Simulation summary

We ran r2SCAN + SOC on KTiPSe5 [C2/m] (remark: The undoped crystal's own electrons and holes change the coefficient by 10 μV/K or more up to 10¹⁹ per cm³ at 900 K, and the second set's often at heavier doping and lower temperature too. Those values hang on the gap, and on giving electrons and holes the same relaxation time. r2SCAN usually makes a gap too narrow. HSE06 gives these bands a gap of 1.63 eV) and found that its undoped Seebeck coefficient (900 K) is -42 μV/K. When interstitial gold in La20Al20O60 glass (mean over sites) is calculated with HSE06 (remark: this method failed its lab check; a learned potential made the glass; the carrier often lies away from the defect), the transition level above valence band (+3/+2) is 1.30 eV, the transition level below conduction band (+3/+2) is 3.97 eV, the transition level above valence band (+3/+1) is 1.04 eV and the transition level below conduction band (+3/+1) is 4.22 eV. We ran r2SCAN + SOC on TiFeRhPt [I-4m2] and found that its orbital moments (spins along a, Rh) is 0.020 μB and its orbital moments (spins along a, Pt) is 0.036 μB. We ran r2SCAN on La2MgIn2 [P4/mbm] and found that its quadrupole coupling size (Mg) is 6.17 MHz and its highest NQR line (Mg) is 1.85 MHz.